DFT results

Compound & Space group & Functional & Remark & Result \\
\hline
Al3SbAs2 & Cmc21 & DFT-PBE & - & energy of mixing from AlSb and AlAs in the P63mc structure 12.98 meV/atom; hole mass (harmonic mean over directions) 0.267 m_e \\
Al6SbAs5 & P31m & DFT-PBE & doubtful: it includes the strain energy of another functional's geometry & energy of mixing from AlSb and AlAs in the P63mc structure 12.41 meV/atom \\